Computed values

Calculations on La$_{4}$Cu$_{4}$O$_{4}$Se$_{3}$S (space group P4mm) with r²SCAN yield a r2SCAN gap without the coupling of 1.87 eV.

Calculations on ammonium beryllium phosphate (NH$_{4}$BePO$_{4}$) (space group Pna2$_{1}$) with r²SCAN yield a r2SCAN gap without the coupling of 5.90 eV.

Calculations on Cs$_{2}$(H$_{3}$PO$_{4}$)(SeO$_{4}$) (space group P2$_{1}$/c) with r²SCAN yield a r2SCAN gap without the coupling of 5.24 eV.

Calculations on RbAgThSe$_{3}$ (space group Cmcm) with r²SCAN yield a r2SCAN gap without the coupling of 2.41 eV.

With r²SCAN, we obtain for SrCaSe2 (space group P4/nmm) a r2SCAN gap without the coupling of 2.55 eV.

Calculations on rubidium arsenide (Rb$_{3}$As) (space group P6$_{3}$/mmc) with r²SCAN yield a r2SCAN gap without the coupling of 0.20 eV.

Calculations on BiIn$_{3}$Te$_{6}$ (space group P2$_{1}$/m) with r²SCAN yield a r2SCAN gap without the coupling of 0.07 eV.

Calculations on AgScF$_{4}$ (space group Cmmm) with r²SCAN yield a r2SCAN gap without the coupling of 3.07 eV.

With r²SCAN, we obtain for GeNTe (space group C2/m) a r2SCAN gap without the coupling of 0.44 eV.

Calculations on Cs$_{2}$Pt(CN)$_{4}$Br$_{2}$ (space group C2/c) with r²SCAN yield a r2SCAN gap without the coupling of 2.57 eV.

Calculations on RbTiNbO$_{5}$ (space group Pnma) with r²SCAN yield a r2SCAN gap without the coupling of 3.29 eV.

Calculations on Tl2(OH)Cl (space group P21/m) with r²SCAN yield a r2SCAN gap without the coupling of 2.35 eV.